First-principles data

MoW2NbSi8 (space group Cmmm); r²SCAN; formation energy -0.4 eV/atom
CdRb2F4 (space group I4/mmm); r²SCAN; formation energy -2.8 eV/atom
InZnY2 (space group P4/mmm); HSE06; formation energy -0.5 eV/atom
lithium indium sulfide (space group P3m1); GGA-PBEsol; formation energy -0.9 eV/atom